[Boltzmann transport in two models of scattering (r2SCAN's bands fitted to HSE06's, with spin-orbit coupling)] HfSe in P-6m2: dual-sign Seebeck coefficient at 300 K = 0.0 uV/K